Q: What does GGA-PBEsol give for trigonal MgGeN₂ (P3m1) (-0.5% biaxial strain in the (0001) plane)?
A: The cell length a is 3.193 Å, the c-axis length is 5.382 Å, the density is 4.366 g cm⁻³, the mean nearest-neighbour (NN) spacing is 1.871 Å, the first-shell N bond distance (max.) is 2.147 Å and the strain perpendicular to the (0001) plane is 0.240 %.
Measurements on unstrained MgGeN2 (Pna21) find a density of 4.41 g/cm³ (X-ray density, X-ray powder diffraction).

Task: estimate the PET-OMAD-S+D3(BJ) (machine-learned potential) result for trigonal MoSeTe (P-3m1) (-3.6% biaxial strain in the (0001) plane).
Answer: E_strained − E_unstrained 33.48 meV per atom and average in-plane stress (tensile positive) -7.655 GPa

Task: estimate the HSE06@PBE result for antimonselite (Sb₂Se₃) (+3% biaxial strain in the (100) plane, other dimensions held).
Answer: calculated direct band gap 1.481 eV
In the lab, unstrained Sb2Se3 (orthorhombic, Pnma) shows a smallest direct gap of 1.17 eV (298 K).

Task: estimate the MEAM (force field) result for orthorhombic MnFe₂Ni₉ (Cmmm).
Answer: atomic volume 11.3 A^3/atom

Q: What does MACE-MPA-0 (machine-learned potential) give for rhombohedral InAlO₃ (R32) (-0.75% biaxial strain in the (11-20) plane)?
A: The E_strained − E_unstrained is 1.169 meV per atom and the average in-plane stress (tensile positive) is -2.351 GPa.

Q: What does HSE06@PBE give for orthorhombic W₂MoO₉ (Cmmm) (+1.2% biaxial strain in the (001) plane)?
A: The calculated bandgap is 1.82 eV.

Task: estimate the GGA-PBEsol result for orthorhombic TiVO₄ (Pnc2) (-3% uniaxial strain along [001]).
Answer: total magnetic moment per atom 0.17 μ_B/atom

Q: What does optB88-vdW give for Ge2BiSb3Te8 (C222)?
A: The calculated bandgap is 0.00 eV.